Computed values

crystal, system, method, remark, result
OH-terminated amorphous SiO2 (4.1 OH nm⁻²), "reaction O-H* + MoCl5 → O-MoCl4* + HCl at a full inhibitor layer of butyl(dimethylamino)dimethylsilane (bound by SiMe2(nBu)(NMe2) + H* → SiC6H15* + C2H7N; 2.1 per nm²), 1.45 nm² supercell, gas pressure 10 Pa", transition-state theory on rev-vdW-DF2//r2SCAN+rVV10, "not checked against measurements; from a constrained structure, not a true saddle; one patch of a glass that a learned potential made; the slab has a lower form; with estimated vibrations", "Arrhenius activation energy for reaction from the adsorbed state (400 °C) 1.17 eV; log10 k_fwd (k_fwd in s⁻¹, adsorbed reactant) at 400 °C 3.4; log10 of the reverse rate constant in s⁻¹ at 400 °C 11.2; log10 of the probability of reaction per gas-surface collision at 400 °C -9.7"
a-Si3N4 with 4.3 NH2/nm² and 4.3 NH/nm², "reaction [C5H7O2]* + Mo(PhEt)2 → [C5H7O2]Mo(PhEt)* + PhEt (Mo(PhEt)2 = bis(ethylbenzene)molybdenum) at a full inhibitor layer of acetylacetone (enol) (bound by Hacac + NH2* → C5H7O2* + NH3; 3.4 per nm²), less one molecule per cell,, 1.16 nm² supercell, gas pressure 10 Pa", transition-state theory on HSE06-D3(BJ)//r2SCAN+rVV10, "not checked against measurements; crowded by its periodic images; from a constrained structure, not a true saddle; its edge-sharing tetrahedra may be unusually reactive; one patch of a glass that a learned potential made; the slab has a lower form; the top may be a constrained point on the way into the layer; with estimated vibrations", "Arrhenius activation energy for reaction from the adsorbed state (250 °C) 1.68 eV; log10 k_fwd (k_fwd in s⁻¹, adsorbed reactant) at 250 °C -4.6"
amorphous Al2O3 with 7.2 OH per nm², "reaction O-H* + MoO2Cl2 → O-MoO2Cl* + HCl at a full inhibitor layer of hexamethyldisilazane (bound by SiMe3(NHSiMe3) + H* → SiC3H9* + SiC3H11N; 2.7 per nm²), 1.11 nm² cell, gas at 10 Pa", transition-state theory on rev-vdW-DF2//r2SCAN+rVV10, "not checked against measurements; from a constrained structure, not a true saddle; one patch of a glass that a learned potential made; the products lie above the transition state; the slab has a lower form; with estimated vibrations", "Arrhenius activation energy for reaction from the adsorbed state (400 °C) 0.50 eV; log10 k_fwd (k_fwd in s⁻¹, adsorbed reactant) at 400 °C 9.5; log10 of the probability of reaction per gas-surface collision at 400 °C -6.1"